Simulation summary

Calculations on YAg2Al2 [#139] with r2SCAN meta-GGA yield a shear modulus of 30.8 GPa, an E-modulus of 82.7 GPa, a Poisson's ratio ν of 0.34, a crystallographic density Dx of 5.97 g/cm3, a hydrostatic bulk modulus of 87.2 GPa and a universal anisotropy of 0.42. With r2SCAN meta-GGA, we obtain for HfFeP [#62] an incompressibility of 171 GPa. Calculations on Ba3Ti2NbO9 [#164] with r2SCAN+U yield a V/N of 13.2 A^3/atom. Calculations on Sr2Pt2ZnAl [Ibam] with r2SCAN meta-GGA yield an average Bader charge of Sr of 1.33 e, an average Bader charge of Pt of -2.36 e, an average Bader charge of Zn of 0.26 e and an average Bader charge of Al of 1.80 e. With r2SCAN+rVV10, we obtain for Rb2MnSc2Se6 [#12] a V/N of 27.7 A^3/atom. Calculations on VOF3 [#1] with r2SCAN+rVV10 yield a hole effective mass at 15° from [110] of 5.7 mₑ, a hole effective mass at 21° from [01−1] of 18 mₑ and a hole effective mass at 18° from [1−1−1] of 44 mₑ. With HSE06 hybrid DFT, we obtain for SrN [#12] a calculated Eg^dir of 1.13 eV. Calculations on Y2ScAu6 [C2/m] with r2SCAN meta-GGA yield a number of electrons in occupied 4d states per Y atom of 2.3, an occupied Y 4d band centre relative to EF of -2.93 eV, a number of electrons in occupied 3d states per Sc atom of 1.8, an occupied Sc 3d band centre relative to EF of -2.58 eV, a number of electrons in occupied 5d states per Au atom of 9.6 and an occupied Au 5d band centre relative to EF of -4.78 eV. Calculations on Fe3Pa(BO3)4 [#1] with r2SCAN+U shifted to the HSE06 gap yield a static refractive index n(0) of 2.07, an electronic dielectric constant of 4.28, a n at 589 nm of 1.77, a double refraction at long wavelengths of 0.149, a 589 nm birefringence of 0.670 and a direct optical absorption onset E_onset at 1 μm⁻¹ of 1.47 eV. With r2SCAN meta-GGA, we obtain for Na2HgO2 [#139] a mn* parallel to the (001) plane of 0.47 mₑ and a me* along c of 14 mₑ. Calculations on C14H20N2O10 [P-1] with r2SCAN+rVV10 yield a shear modulus of 9.2 GPa, an E-modulus of 23.2 GPa, a Poisson's ratio ν of 0.26, a crystallographic density Dx of 1.63 g/cm3, a hydrostatic bulk modulus of 14.3 GPa and a universal anisotropy of 3.1. Calculations on Y6CmO12 [R-3] with r2SCAN shifted to the HSE06 gap yield a static refractive index n(0) of 2.21, an electronic dielectric constant of 4.89, a n at 589 nm of 2.49, a double refraction at long wavelengths of 0.072, a 589 nm birefringence of 0.064 and a direct optical absorption onset E_onset at 1 μm⁻¹ of 1.95 eV. Calculations on Pd4Si [#125] with r2SCAN meta-GGA yield an unscreened Drude plasma frequency ħω_p of 5.08 eV, a lowest principal unscreened plasma frequency of 4.99 eV, a LSPR quality factor −ε′/ε″ (λ = 633 nm) of 0.52, an αs (opaque sample) of 36 %, a T_lum (film thickness 10 nm) of 31 % and an average interband ε₂ between 800 and 2500 nm of 38. With r2SCAN+rVV10, we obtain for Cs2SiIBr5 [I4mm] a hull distance of 36 meV per atom, an atomisation energy per atom of 3.01 eV atom⁻¹, a crystallographic density Dx of 4.41 g/cm3 and a formation energy per atom including spin-orbit coupling of -1.313 eV atom⁻¹. Calculations on Y2MnF8 [#12] with r2SCAN+U yield a V/N of 11.8 A^3/atom. Calculations on Sr3La2Pt4Zn2 [#164] with r2SCAN+rVV10 yield an electronic DOS at the Fermi energy of 0.46 per eV per atom.